| Crystal | System | Functional | Remark | ¹¹⁵In quadrupolar coupling constant C_Q [MHz] | EFG asymmetry parameter η |
|---|---|---|---|---|---|
| amorphous phase of InGaZnO4 (3 K/ps quench) | In atom (neighbours O at 2.12, 2.12, 2.19 and 2.20 Å; H at 1.81 Å; nearest metal Zn at 3.21 Å; 1.81 Å from the defect) at an O vacancy holding two H (charge 0; as two H on metals; the missing O was bonded to 3 Ga; nearest metals Ga at 1.6 Å, Ga at 2.1 Å, Ga at 2.8 Å, Ga at 2.9 Å and Zn at 3.3 Å) | r²SCAN | such values missed their lab check, which had only other elements; a learned potential made the glass; includes a lasting rearrangement of the glass | 214 | 0.74 |